An O atom (bonded to 1 In, 1 Ga and 2 Zn at 1.84 to 2.27 Å) in amorphous InGaZnO$_4$ (non-defective cell, melt-quench realization 2) was studied in HSE06 on r²SCAN geometries (remark: such values missed their lab check; a learned potential made the glass), where its nuclear quadrupole coupling constant C_Q of ¹⁷O equals -3.19 MHz.